- HfZrTiN3 (P3m1), neutral Zr vacancy, 24-atom cell, from the pure elements: r2SCAN formation energy 2.3 eV
- CuO, (101)-oriented slab, thickness ≈ 8 Å, S substituted for the outermost O: AM05 density of states within about 0.2 eV of the Fermi level 0.489 states/eV per atom, spin polarisation near the Fermi level 3.30 %, largest spin moment on one atom 0.235 μB
- In7AlN8 (P-42m), neutral Al interstitial, 32-atom cell: PBE largest shift of a host atom 0.269 Å
- WMoN2 (I4mm), (110) surface, 6.0 Å film: PBE mean distance to the nearest neighbour 2.015 Å, distance between the film's outermost nuclei 4.353 Å, shortest distance between two atoms 1.948 Å
- CoSi2 (I4/mmm), Sn substituting for Si, under -1.2% of biaxial strain in the (001) plane, 1 in 16: SCAN density of states within about 0.4 eV of the Fermi level 0.342 states/eV per atom
- YCo₃NiB (P6/mmm): TPSS (remark: doubtful: it includes the strain energy of another functional's geometry) energy of mixing from YNi4B and YCo4B in the P6/mmm structure 18.68 meV/atom
- GeSiO₄(100) surface (P4̄2₁m), slab thickness = 8.6 Å: PBEsol electron affinity 5.4 eV
- SiH (P-3m1), Sb substituting for Si, 1 in 18: LDA (remark: doubtful: it relaxed to a cell whose proportions differ from the given one's by over 8%) net spin moment of the cell 0.000 μB, largest spin moment on one atom 0.000 μB
- HfTiSe₂Te₂ (P2/m), 2D form, 2L: PBE work function 5.0 eV
- ZrSn₂PtSe₈ (P2/m), 2D form, 1L: r2SCAN+D3(BJ) formation energy -0.6 eV/atom
- Si₇C₃ (Cm): PBEsol density of states within about 0.4 eV of the Fermi level 0.210 states/eV per atom
- KI, (001) film, about 11 Å thick, with Na for the outermost K: PBEsol electron affinity 2.8 eV